Simulation summary

Compound  Space group  Case  Theory  N(E) within ~0.4 eV of EF [states/eV per atom]
O4 Ta1 W1  P-421m, no. 113  neutral tantalum monovacancy (VTa), 24-site supercell  revPBE  0.364
B2 NiAl  Pm-3m, no. 221  lead replacing aluminum (PbAl), 1 in every 16 substituted  DFT-PBE  0.426